Computed values

crystal; space group; case; functional; remark; surface energy [J m⁻²]
FeZn; No. 129; (001) slab; r²SCAN; -; 1.32
GeSr4Te2; No. 55; (110) slab; r²SCAN+rVV10; -; 0.55
FeSn2; No. 140; (312) slab; r²SCAN; -; 0.86
Ga2IrNi; No. 225; (331) slab, spin polarization neglected; r²SCAN+rVV10; -; 1.34
Cu2In2TeS3; C2; (11-1) surface; r²SCAN; -; 0.43
Au7Cu11Si2; No. 1; (1-11) slab; r²SCAN; -; 1.23
AsCd7GdSe8Te7Zn8; No. 160; (11-20) slab; r²SCAN; -; 0.37
Ti5WAlSnO; Pmn21; (101) surface; GGA-PBEsol; -; 2.23
AgBi2O4; No. 130; (001) slab; r²SCAN; -; 0.32
B2Nb2W; No. 127; (221) slab; r²SCAN; -; 3.56
GeS2; No. 72; (100) slab; r²SCAN; -; 0.04
Cu2CdSnSe2S2; C2; (100) surface; r²SCAN; -; 0.30
AcAlBa2O5; No. 140; (102) slab; r²SCAN; perhaps lowered by a distortion; 0.74
AgCl; No. 216; (100) slab, another termination; r²SCAN+rVV10; may be polar; 1.07
GeNb2Te4; No. 2; (001) slab; r²SCAN+rVV10; -; 0.17
LiGdHg14Be4Se20; P1; (1-10) surface; r²SCAN+rVV10; -; 0.44
chalcopyrite ZnSnAs2; I-42d; (110) surface; r²SCAN+rVV10; -; 0.80
ReSi4V; No. 12; (10-1) slab; r²SCAN; -; 2.11
CaCs4H4S; No. 87; (130) slab; r²SCAN+rVV10; perhaps lowered by a distortion; 0.27
F7SrTa; No. 11; (11-1) slab; r²SCAN; -; 0.32
AlS2; No. 115; (100) slab; optB86b-vdW; perhaps lowered by a distortion; 0.40
Pb4PdPt3; No. 194; (30-31) slab; r²SCAN; -; 0.89
scheelite-type NdO4Ta; -; (114) slab; r²SCAN; -; 1.12
Bi3TaO7; C2221; (001) surface; r²SCAN; -; 0.58